First-principles data

Calculations on the (103) surface of FeS2 (I-42d) with r2SCAN+rVV10 yield a surface energy σ of 0.1 J/m2.